Formula; Space group; Case; Method; Remark; Result
monoclinic HfO2; P21/c; Ba on Hf's site next to a vacancy of O, charge +1, spin 1/2, on the O site with 3 Hf at a mean 2.08 Å, about C1 symmetry, nucleus: Hf with 7 O at 2.01 to 2.27 Å, 4.07 Å from the atom with the most spin; r2SCAN on HSE06 geometries; this charge is never the stable one; N↑ − N↓ in the atom's Voronoi cell 0.001 electrons
wet-etch step in which HF in water breaks the Ta-O bond of the Ta2O5 cluster model TaO(OH)2-OTaO(OH)2; -; with 1 additional explicit H₂O, etchant 1 mol/L, path beginning with the incoming ligand binding to the metal; ωB97M-V/SMD//B3LYP-D4; "this method missed its lab check; includes the metal's uptake of water; the metal may hold too few waters; forms with a further bridge, which can be much lower, were left out"; "Gibbs energy change ΔG for forming the prereaction complex from the separated reactants at 25 °C -13.4 kJ mol⁻¹; G(TS1) − G(separated reactants) for Ta–F bond formation with H transfer at 25 °C 1.3 kJ mol⁻¹; G_rel of the intermediate after coordination of a new non-water ligand to the metal and before bond cleavage (25 °C, reference: separated reactants) -74.7 kJ mol⁻¹; ΔG‡(TS2) with respect to the separated reactants for Ta–O bond scission at 25 °C -16.4 kJ mol⁻¹; ΔG of the product complex vs. separated reactants (25 °C) -17.9 kJ mol⁻¹"
aqueous conversion of [Pd(C2HO4)(H2O)3]⁺ (square planar, singlet, ligand bound by 1 carboxyl O, protonated at carboxyl O) to [Pd(C2HO4)(H2O)2]⁺ (square planar, singlet, ligand bound by 2 carboxyl O, protonated at carboxyl O); -; "balanced by liquid water; ligand, in any protonation state: oxalate"; ωB97M-V/SMD//B3LYP-D4 with no outer waters; not checked against measurements; standard free energy change ΔG° at 25 °C 5.0 kJ mol⁻¹
pristine ruthenium (0001) substrate; -; N atom (bonded to C and Mo, and to 2 Ru of the surface) of intact adsorbed Mo(NtBu)2(NMe2)2, surface concentration Γ = 0.63 nm⁻²; RPBE ΔSCF on r2SCAN+rVV10 geometries; "not checked against measurements; partly dissociated, with a bond stretched by over 18%"; core-level N 1s binding-energy shift (relative to N bonded to C and Mo in gaseous Mo(NtBu)2(NMe2)2, after adding the adsorbate-free surface's work function) 0.04 eV
α-cristobalite SiO2(101) with a surface fluorine density of 4.9 nm⁻²; -; etch step (*O)3SiF + H(g) → (*O)2SiF• + *OH (H• breaking the Si-O back bond, from the O side), supercell cross-section 1.63 nm²; transition-state theory on HSE06-D3(BJ)//r2SCAN+rVV10 with a ωB97M-V cluster correction; "r2SCAN+rVV10 missed its lab check on barriers; a lower path may exist; semilocal DFT tends to lower or remove radicals' barriers"; "log10 reaction rate (s⁻¹ per free site, from gas, 1 Torr, 25 °C) -27.8; log10 reaction rate (s⁻¹ per free site, from gas, 1 Torr, 250 °C) -13.6; log10 reaction rate (s⁻¹ per free site, from gas, 1 Torr, 600 °C) -6.1"
ferroelectric orthorhombic (Pca2_1) Hf0.5Zr0.5O2(111) sandwiched between short-circuited Rh(111) electrodes; -; 6 cation planes thick, ordered alloy, fcc Rh strained to fit the film, abrupt single-domain model, polarization counted from cubic fluorite, with 1 O removed for each outermost cation at its top interface, polarized away from the top interface; LDA on r2SCAN+rVV10 geometries; not checked against measurements; electron barrier shift ΔΦe at the upper interface (nonstoichiometric minus stoichiometric) -0.37 eV
bare AlSb(110) surface; -; "reaction Si2H6(g) → SiH3* + SiH3* (dissociative adsorption; SiH3 goes to the Sb atom and SiH3 to the Al atom) at two bonded surface atoms (bare Al and bare Sb), periodic surface cell, 1.61 nm²"; transition-state theory on ωB97M-V//r2SCAN+rVV10; r2SCAN+rVV10 missed its lab check on barriers; "base-10 logarithm of the per-site rate (s⁻¹, per free site) of barrier crossing from the gas at 1 Torr and 400 °C -5.3; base-10 logarithm of the per-site rate (s⁻¹, per free site) of barrier crossing from the gas at 1 Torr and 550 °C -4.0; base-10 logarithm of the per-site rate (s⁻¹, per free site) of barrier crossing from the gas at 1 Torr and 700 °C -3.0; log10 k_ads→TS (k in s⁻¹) at 400 °C 0.5; log10 k_ads→TS (k in s⁻¹) at 550 °C 2.7; log10 k_ads→TS (k in s⁻¹) at 700 °C 4.2"
otherwise H-covered 3C-SiC(001)-2×1; -; reaction H(g) + NH2* → NH* + H2(g) (abstraction by a radical) at a surface Si atom, a neighbouring Si bears H, 1.52 nm² cell; r2SCAN+rVV10; "an electron probably moves on adsorption; the surface has already gained unpaired spins"; "ΔZPE‡ (transition state minus adsorbed state) -0.23 eV; zero-point vibrational energy (ZPVE) correction to the adsorption energy of the reactant before it reacts 0.19 eV"
RuO2; P42/mnm; S bound to the O vacancy; r2SCAN+rVV10 on rescaled r2SCAN geometries; "not checked against measurements; run without spin, though r2SCAN would give the crystal moments"; "base-10 logarithm of the number of vacancies per host atom needed to bind half of the sulfur atoms at 100 °C -62.9; base-10 logarithm of the number of vacancies per host atom needed to bind half of the sulfur atoms at 400 °C -35.0; base-10 logarithm of the number of vacancies per host atom needed to bind half of the sulfur atoms at 800 °C -22.1"
interstitial oxygen near the interface between amorphous Al2O3 and the underlying amorphous In3GaZn2O8; -; 5.0 Å from interface 2 in a-Al2O3, coordinated by 2 Al and 1 O in the 0 charge state and by 3 Al in the -2 charge state; TASK; "one site in one model; shallow levels aren't counted; its depth differs with its charge"; "stable charge state at the a-In3GaZn2O8 VBM 0.00 e; q at EF = E_CBM of amorphous In3GaZn2O8 -2 e"
wurtzite GaN; P63mc; germanium–manganese complex (Ge_Ga–Mn_Ga), charge 0, spin 5/2, about C1 symmetry, nucleus: Ge with 4 N at 1.83 to 1.89 Å, part of the defect, 3.21 Å from the atom with the most spin; DD-PBE0 on HSE06 geometries; -; "CQ(⁷³Ge) 16.7 MHz; N↑ − N↓ in the atom's Voronoi cell 0.012 electrons"
pristine (0001) facet of Re; -; ordered monolayer of the phosphonic acid C10H6F17O3P (R-PO(OH)2 → RPO3H* + ½ H2, R = 1H,1H,2H,2H-perfluorodecyl), coverage 3.81 molecules nm⁻², 1 per surface cell; BEEF-vdW on rev-vdW-DF2 geometries; "this kind of calculation missed its lab check; such changes were mostly too negative"; coating-induced work function change -0.32 eV
cubic Y2O3; -; aluminum–oxygen complex (Al_Y–O_i), charge +1, spin 1/2, on the Y site with 6 O at a mean 2.28 Å, about C1 symmetry, nucleus: O with 1 Al at 1.94 Å and 3 Y at 2.33 to 2.51 Å, 3.04 Å from the atom with the most spin; DD-PBE0 on HSE06 geometries; this charge is never the stable one; "isotropic ¹⁷O HFCC -2.43 MHz; anisotropic part b of the ¹⁷O hyperfine interaction (A∥ = a_iso + 2b) -3.07 MHz; ¹⁷O nuclear quadrupole coupling e²Qq/h -2.16 MHz; N↑ − N↓ in the atom's Voronoi cell 0.015 electrons"
rutile TiO2; P42/mnm; osmium replacing titanium (Os_Ti), charge -1, spin 1/2, about C2h symmetry, nucleus: Ti with 6 O at 1.93 to 2.03 Å, 3.58 Å from the atom with the most spin, mean of 4 alike; r2SCAN on HSE06 geometries; -; N↑ − N↓ in the atom's Voronoi cell 0.012 electrons
V_O near the SiO2/4H-SiC(1-100) interface; -; 4.4 Å from interface 1 in a-SiO2, coordinated by 2 Si; r2SCAN; "one site in one model; the same calculation in HSE06 missed its lab check"; Fermi level above the 4H-SiC VBM at which charge states +2 and 0 have equal formation energy 0.17 eV
H_i in a-In-Ti-O (In:Ti = 5:1); -; q = -1, O–H group with O–In = 2.14, 2.19, 2.31 Å and H···O = 1.66 Å to the next O; r2SCAN; "a learned potential made the glass; this method's wavenumbers just missed their lab check"; "calculated harmonic O-H stretch frequency 3082 cm-1; O–H distance 0.997 Å; Bader charge on H 0.61 e"